First-principles data

[DFT-r2SCAN] Ti4Mn (I4/m): average volume of titanium atoms by Bader partitioning = 14.4 Å^3, average volume of manganese atoms by Bader partitioning = 20.2 Å^3
[DFT-r2SCAN] MgZnGa14 (Cmmm): average volume of magnesium atoms by Bader partitioning = 6.3 Å^3, average volume of zinc atoms by Bader partitioning = 15.6 Å^3, average volume of gallium atoms by Bader partitioning = 18.6 Å^3
[DFT-r2SCAN] SrAl2Si2 (P-3m1): average volume of strontium atoms by Bader partitioning = 19.6 Å^3, average volume of aluminum atoms by Bader partitioning = 8.8 Å^3, average volume of silicon atoms by Bader partitioning = 38.0 Å^3
[DFT-r2SCAN] Na2Cu2Zr3S8 (C2/m): average volume of sodium atoms by Bader partitioning = 9.8 Å^3, average volume of copper atoms by Bader partitioning = 12.4 Å^3, average volume of zirconium atoms by Bader partitioning = 12.4 Å^3, average volume of sulfur atoms by Bader partitioning = 28.4 Å^3
[DFT-r2SCAN] La6IrGe2 (P-62m): average volume of lanthanum atoms by Bader partitioning = 26.1 Å^3, average volume of iridium atoms by Bader partitioning = 34.2 Å^3, average volume of germanium atoms by Bader partitioning = 34.0 Å^3
[DFT-r2SCAN] La2Pt3AgZn4 (P-4m2): average volume of lanthanum atoms by Bader partitioning = 21.7 Å^3, average volume of platinum atoms by Bader partitioning = 25.3 Å^3, average volume of silver atoms by Bader partitioning = 19.5 Å^3, average volume of zinc atoms by Bader partitioning = 14.2 Å^3
[DFT-r2SCAN] Sr3Al11 (Immm): average volume of strontium atoms by Bader partitioning = 18.8 Å^3, average volume of aluminum atoms by Bader partitioning = 22.6 Å^3
[DFT-r2SCAN] Nd5Fe2B6 (R-3m): average volume of neodymium atoms by Bader partitioning = 25.4 Å^3, average volume of iron atoms by Bader partitioning = 15.9 Å^3, average volume of boron atoms by Bader partitioning = 8.8 Å^3
[DFT-r2SCAN] Ti4Fe8GeSi3 (R-3m): average volume of titanium atoms by Bader partitioning = 8.5 Å^3, average volume of iron atoms by Bader partitioning = 12.1 Å^3, average volume of germanium atoms by Bader partitioning = 13.8 Å^3, average volume of silicon atoms by Bader partitioning = 12.6 Å^3
[r2SCAN+U] Ba2NiF6 (I4/mmm): average volume of barium atoms by Bader partitioning = 22.9 Å^3, average volume of nickel atoms by Bader partitioning = 8.5 Å^3, average volume of fluorine atoms by Bader partitioning = 13.3 Å^3
[r2SCAN+rVV10] Tm(NO3)3 (P21/c): average volume of thulium atoms by Bader partitioning = 11.7 Å^3, average volume of nitrogen atoms by Bader partitioning = 5.6 Å^3, average volume of oxygen atoms by Bader partitioning = 13.8 Å^3
[DFT-r2SCAN] Y6Si2AsS3 (C2/m): average volume of yttrium atoms by Bader partitioning = 15.7 Å^3, average volume of silicon atoms by Bader partitioning = 33.0 Å^3, average volume of arsenic atoms by Bader partitioning = 32.4 Å^3, average volume of sulfur atoms by Bader partitioning = 29.1 Å^3